NbC on BP(001) by r2SCAN meta-GGA → interface energy 1.44 J/m²
Zr2Si–Si(111) interface, with Al segregated at the interface by r2SCAN meta-GGA → interface energy 0.71 J/m²
Ni2Ga3–c-BN(110) interface by r2SCAN meta-GGA → interface energy 3.90 J/m²
VCo2Ga on c-BN(001) by r2SCAN meta-GGA → interface energy 4.68 J/m²